DFT results

Calculations on tetragonal SrAuSi3 [I4mm, #107] with r²SCAN yield a 5d orbital population per Au atom (occupied states) of 9.5, a centre of gravity of the occupied Au 5d states with respect to the Fermi energy of -6.03 eV, a 3p orbital population per Si atom (occupied states) of 3.0 and a centre of gravity of the occupied Si 3p states with respect to the Fermi energy of -3.92 eV. Calculations on cubic K4Cu3PdF12 [Im-3m, #229] with r²SCAN yield a shortest Cu–F distance of 1.94 Å, a shortest Pd–F distance of 2.13 Å and a shortest K–F distance of 2.88 Å.